interstitial O at an asymmetric Σ75 (3 -4 0)/(2 -11 10) GB in fcc Rh, 52.2°, site ranked 52 of 164 from the most stable by a learned potential, 0.92 solute atoms per nm²; DFT (r2SCAN) (remark: not checked against measurements; the solute changed the boundary's structure); E_seg relative to the most stable site in bulk Rh (negative if bound) -0.88 eV